Crystal  Symmetry  System  Theory  Remark  Result
Nb-Au compound NbAu2  P6/mmm  biaxial ε∥ = +1%, (0001) plane  rMS-RPBEl  -  density of states within about 0.2 eV of the Fermi level 0.318 states/eV per atom; energy relative to the unstrained cell 4.337 meV/atom; mean in-plane stress, positive in tension 4.220 GPa
vanadium boride (V2B)  I4/mcm  at 20 GPa  LAK  -  density of states within about 0.2 eV of the Fermi level 0.508 states/eV per atom
Hf-Zr-Ag compound HfZrAg  P4/nmm  -  LDA  -  density of states within about 0.2 eV of the Fermi level 0.615 states/eV per atom
Ti-V-Ir compound TiVIr6  P-6m2  -  rev-vdW-DF2  -  density of states within about 0.2 eV of the Fermi level 0.605 states/eV per atom
Au4Si  P4/nmm  -  PBEsol  -  density of states within about 0.2 eV of the Fermi level 0.357 states/eV per atom
lutetium cobalt nickel arsenide (LuCoNiAs2)  P4/nmm  -  r²SCAN  -  density of states within about 0.2 eV of the Fermi level 0.444 states/eV per atom
iridium boride (Ir2B3)  P63/mmc  -  PBEsol  -  density of states within about 0.2 eV of the Fermi level 0.233 states/eV per atom
PbSiP2  P3m1  -4.5% biaxial strain in the (0001) plane  LAK  -  density of states within about 0.2 eV of the Fermi level 0.143 states/eV per atom
Sm-Ag-Pb compound SmAgPb  P63mc  -  PBEsol  doubtful: the run may have ended in a false, metastable or unconverged electronic or spin state  density of states within about 0.2 eV of the Fermi level 3.865 states/eV per atom; spin polarisation near the Fermi level 86.74 %
Co2AgNi  P4/mmm  -  PBEsol  -  density of states within about 0.2 eV of the Fermi level 1.389 states/eV per atom; spin polarisation near the Fermi level -78.58 %; shear modulus (Hill average) 81.24 GPa; Young's modulus (Hill average) 213.3 GPa; elastic constant C11 255.8 GPa; elastic constant C12 177.6 GPa
TaSi2  C2/m  -  LDA  -  density of states within about 0.2 eV of the Fermi level 0.571 states/eV per atom
vanadium indium aluminum carbide (V4InAlC2)  P-6m2  at 9 GPa  SOGGA  -  density of states within about 0.2 eV of the Fermi level 0.560 states/eV per atom
Sr2RhFeSi2  P-4m2  -  PBEsol+SOC  -  density of states within about 0.2 eV of the Fermi level 0.741 states/eV per atom
MnGeTe4  C2/m  -  r²SCAN  -  density of states within about 0.2 eV of the Fermi level 0.509 states/eV per atom; spin polarisation near the Fermi level 18.52 %; largest spin moment on one atom 3.572 μB
TaMnIrNi  Pmmm  on the lattice of VMnIrNi  PBEsol  -  density of states within about 0.2 eV of the Fermi level 0.687 states/eV per atom; mean Fermi velocity 3.744 10⁵ m/s; spin polarisation near the Fermi level 3.66 %; largest spin moment on one atom 1.260 μB; magnetocrystalline anisotropy (positive for an easy axis) -0.166 meV/atom; magnetocrystalline anisotropy per volume (positive for an easy axis) -2.218 MJ/m³
CeCu2Si2  I4/mmm  -  HSE06  doubtful: the cells may be in different spin or electronic states, so their differences needn't come from the stated change  density of states within about 0.2 eV of the Fermi level 0.600 states/eV per atom